| Compound | Symmetry | Case | Functional | Remark | Result |
|---|---|---|---|---|---|
| orthorhombic TiSi$_2$ (titanium disilicide) | #70 | free-standing (111) slab, 0.87 nm thick,, a < b < c setting, 14 atomic layers, Si-terminated on both faces with the cut 0.28 Å above the next Si layer, ordered O adlayer of 4.4 atoms/nm² on the top face, 300 K, current along [10$\bar{1}$] | PBEsol on rescaled r²SCAN geometries | not checked against measurements; partly reconstructed from the ideal cut | ballistic electrical conductance per unit width with a rigid -0.2 eV shift of the Fermi level 4.08 G₀/nm; ballistic electrical conductance per unit width with a rigid -0.1 eV shift of the Fermi level 3.92 G₀/nm; ballistic electrical conductance per unit width with a rigid +0.1 eV shift of the Fermi level 3.16 G₀/nm; ballistic electrical conductance per unit width with a rigid +0.2 eV shift of the Fermi level 3.06 G₀/nm |
| hexagonal TaSi$_2$ (tantalum disilicide) | #180 | free-standing (10$\bar{1}$1) slab, 1.13 nm thick,, atomic layers: 29, termination: Si on both faces, as-cut spacing to next Si layer: 0.67 Å, temperature: 300 K, transport direction: [11$\bar{2}$$\bar{3}$] | PBEsol on rescaled r²SCAN geometries | not checked against measurements | Sharvin conductance per unit width 4.03 G₀/nm; G$_{ballistic}$/A 0.278 ×10¹⁵ S/m²; ballistic G/A as a fraction of the bulk value 0.729; relative conductivity σ/σ$_{bulk}$ (constant-τ approximation, same τ for both) 0.331 |
| tetragonal TaAs (tantalum monoarsenide) | #109 | free-standing (001) slab, 1.17 nm thick,, 8 atomic layers thick, inequivalent surfaces, Ta-terminated top covered by an ordered oxygen overlayer at 8.4 atoms nm⁻², T = 300 K, current ∥ the more conductive in-plane ⟨100⟩ axis | PBEsol on rescaled r²SCAN geometries | not checked against measurements | Sharvin conductance per unit width 4.93 G₀/nm; G$_{ballistic}$/A 0.328 ×10¹⁵ S/m²; ballistic G/A as a fraction of the bulk value 8.10; relative conductivity σ/σ$_{bulk}$ (constant-τ approximation, same τ for both) 7.78 |
| MoSi2 | I4/mmm | free-standing 1.19 nm thick (101) film, 12 atomic layers, both faces Si-terminated and cut 0.99 Å above the next Mo layer, with 7.4 N atoms/nm² adsorbed in an ordered layer on the top face, 300 K, current along [010] | RPBE on rescaled r²SCAN geometries | not checked against measurements; partly reconstructed from the ideal cut | ballistic electrical conductance per unit width with a rigid -0.2 eV shift of the Fermi level 8.15 G₀/nm; ballistic electrical conductance per unit width with a rigid -0.1 eV shift of the Fermi level 6.39 G₀/nm; ballistic electrical conductance per unit width with a rigid +0.1 eV shift of the Fermi level 5.09 G₀/nm; ballistic electrical conductance per unit width with a rigid +0.2 eV shift of the Fermi level 4.12 G₀/nm |
| Pt2Si | I4/mmm | free-standing 0.61 nm thick (112) film, 3 atomic layers, 300 K, current along [11-1] | RPBE on rescaled r²SCAN geometries | not checked against measurements | ballistic electrical conductance per unit width with a rigid -0.2 eV shift of the Fermi level 4.90 G₀/nm; ballistic electrical conductance per unit width with a rigid -0.1 eV shift of the Fermi level 5.13 G₀/nm; ballistic electrical conductance per unit width with a rigid +0.1 eV shift of the Fermi level 6.14 G₀/nm; ballistic electrical conductance per unit width with a rigid +0.2 eV shift of the Fermi level 6.64 G₀/nm |
| cubic Al$_2$Sc | #227 | free-standing (111) slab, 2.4 nm thick,, 21 atomic layers thick, terminated on each side by Al 1.64 Å above the next Sc plane before relaxation, current in the [10$\bar{1}$] direction at 300 K | r²SCAN | not checked against measurements | Sharvin conductance per unit width 13.8 G₀/nm; G$_{ballistic}$/A 0.444 ×10¹⁵ S/m²; ballistic G/A as a fraction of the bulk value 0.817; relative conductivity σ/σ$_{bulk}$ (constant-τ approximation, same τ for both) 0.629 |
| tetragonal Al$_3$Hf | #139 | free-standing (112) slab, 0.47 nm thick,, TiAl3-type structure, 2 atomic layers, 300 K, conduction along [1$\bar{1}$0] | PBEsol on rescaled r²SCAN geometries | not checked against measurements | Sharvin conductance per unit width 2.26 G₀/nm; G$_{ballistic}$/A 0.374 ×10¹⁵ S/m²; ballistic G/A as a fraction of the bulk value 0.808; relative conductivity σ/σ$_{bulk}$ (constant-τ approximation, same τ for both) 0.563 |
| cubic CoSi (cobalt monosilicide) | #198 | free-standing (100) slab, 3.07 nm thick,, 56 atomic planes, Co/Si-terminated top and bottom, each cut 1.32 Å above the next Co/Si plane, 300 K, J ∥ lower-σ in-plane <100> axis | PBEsol on rescaled r²SCAN geometries | not checked against measurements; functionals differ widely on its moments | ballistic electrical conductance per unit width with a rigid -0.2 eV shift of the Fermi level 9.98 G₀/nm; ballistic electrical conductance per unit width with a rigid -0.1 eV shift of the Fermi level 6.37 G₀/nm; ballistic electrical conductance per unit width with a rigid +0.1 eV shift of the Fermi level 6.69 G₀/nm; ballistic electrical conductance per unit width with a rigid +0.2 eV shift of the Fermi level 8.32 G₀/nm |
| OsAl | Pm-3m | free-standing 1.48 nm thick (110) film, 7 atomic layers, 300 K, current along [001] | r²SCAN | not checked against measurements | Sharvin conductance per unit width 21.9 G₀/nm; G$_{ballistic}$/A 1.14 ×10¹⁵ S/m²; ballistic G/A as a fraction of the bulk value 0.909; relative conductivity σ/σ$_{bulk}$ (constant-τ approximation, same τ for both) 0.708 |
| trigonal Ni$_2$Al$_3$ | #164 | free-standing (11$\bar{2}$0) slab, 1.2 nm thick,, conduction along [0001] at 300 K, 6 atomic planes thick | PBEsol on rescaled r²SCAN geometries | not checked against measurements | Sharvin conductance per unit width 9.11 G₀/nm; G$_{ballistic}$/A 0.588 ×10¹⁵ S/m²; ballistic G/A as a fraction of the bulk value 1.27; relative conductivity σ/σ$_{bulk}$ (constant-τ approximation, same τ for both) 1.01 |
| hexagonal Ti (titanium) | #194 | free-standing (0001) slab, 3.94 nm thick,, conduction along [11$\bar{2}$0] at 300 K, 17 atomic planes thick | r²SCAN | not checked against measurements; magnetic here, unlike the bulk, perhaps spuriously; functionals differ widely on its moments | Sharvin conductance per unit width 29.6 G₀/nm; G$_{ballistic}$/A 0.582 ×10¹⁵ S/m²; ballistic G/A as a fraction of the bulk value 0.951; relative conductivity σ/σ$_{bulk}$ (constant-τ approximation, same τ for both) 0.889; percentage of ballistic conductance carried by majority-spin electrons 53 % |
| PtAl | P213 | free-standing 1.22 nm thick (100) film, 10 atomic layers, both faces Al/Pt-terminated and cut 0.92 Å above the next Al/Pt layer, with 4.2 Cl atoms/nm² adsorbed in an ordered layer on the top face, 300 K, current along the less conductive in-plane <100> axis | PBEsol on rescaled r²SCAN geometries | not checked against measurements | Sharvin conductance per unit width 4.06 G₀/nm; G$_{ballistic}$/A 0.258 ×10¹⁵ S/m²; ballistic G/A as a fraction of the bulk value 1.24; relative conductivity σ/σ$_{bulk}$ (constant-τ approximation, same τ for both) 1.07; ballistic conductance relative to the clean film along the same crystal direction 0.811 |